Calculations on an O atom (bonded to Mo, and to Hf of the surface) of intact adsorbed MoO2Cl2 on hydroxylated monoclinic HfO₂(1̄11) slab carrying 2.3 terminal OH groups, 2.3 bridging OH groups and 2.3 H₂O molecules per square nanometer of surface (coverage 0.76 per nm²) with PBEsol ΔSCF on r²SCAN+rVV10 geometries (remark: its lab check passed, but had no case like this; a bond of the surface opens) yield a core-level O 1s binding energy (from the vacuum level of the adsorbate-free surface, calibrated to one measured line) of 535.77 eV and a core-level O 1s binding-energy shift (relative to the substrate's own line) of 0.89 eV.
Calculations on an O atom (in C6H18N3O3Zr; bonded to H and O; donating an H bond to O) of the adsorbed product of the step O-Zr(NMe2)3* + O3 → O-Zr(NMe2)2(NMeCH2-OOOH)* (earlier: Zr(NMe2)4 binds at O-H and loses NMe2 as HNMe2) on silanol-terminated SiO₂ (α-cristobalite, (101) face) with 4.9 single ≡Si–OH sites per nm² (coverage 0.61 per nm²) with HSE06 ΔSCF on r²SCAN+rVV10 geometries (remark: its lab check passed, but had no case like this; the product may have lower forms; less sure, as electrons probably drifted into a level that the hole pulls down) yield a core-level O 1s binding energy (from the vacuum level of the adsorbate-free surface, calibrated to one measured line) of 539.48 eV and a core-level O 1s binding-energy shift (relative to the substrate's own line) of 1.53 eV.